First-principles data

compound & space group & functional & result \\
\hline
Mg$_{5}$RhPt$_{4}$ & P4/mmm, tetragonal & r2SCAN & DOS at E$_{F}$ 0.30 per eV per atom \\
B2 LiMg & - & r2SCAN & free-carrier plasma energy without interband screening 7.26 eV; lowest plasmon energy 9.98 eV; quasi-static Q$_{LSPR}$ (−ε$_{1}$/ε$_{2}$) at 633 nm 0.98; solar energy absorption of an opaque layer 22 %; luminous transmittance of a 10 nm thick film 29 %; avg. Im ε$_{inter}$ for λ from 800 to 2500 nm 8.9 \\
La3ScSb2 & Immm & r2SCAN+rVV10 & Drude plasma frequency 2.44 eV; rms band velocity at the Fermi level 2.87 ×10⁵ m/s; interconnect figure of merit ρλ 26.2 ×10⁻¹⁶ Ω m²; ħω_p,min 1.81 eV; highest plasma frequency ω$_{p}$ in any direction 2.83 eV; ρλ product along the best axis 19.4 ×10⁻¹⁶ Ω m² \\
RbCeS$_{2}$Cl & P2$_{1}$/m, monoclinic & HSE06 & computed bandgap energy 2.26 eV \\
C6H4CdN4S2 & P21/m & HSE06 & computed E$_{g}$ (direct) 3.69 eV; computed E$_{g}$^SOC 3.61 eV \\
YCuAu$_{4}$Ga$_{2}$ & R$\bar{3}$m, rhombohedral & r2SCAN & ε$_{2}$ at 3 eV excluding the intraband (Drude) term 8.7; ε$_{2}$ at 5 eV excluding the intraband (Drude) term 6.8 \\
Cs2CeBi2S6 & C2/m & r2SCAN+rVV10 & mean atoms-in-molecules (AIM) basin volume for Cs 37.8 Å^3; mean atoms-in-molecules (AIM) basin volume for Ce 18.7 Å^3; mean atoms-in-molecules (AIM) basin volume for Bi 22.1 Å^3; mean atoms-in-molecules (AIM) basin volume for S 32.9 Å^3 \\
Cs$_{4}$TlI$_{5}$ & I4, tetragonal & r2SCAN+rVV10 & computed E$_{g}$ (direct) 3.87 eV; computed E$_{g}$^SOC 3.40 eV \\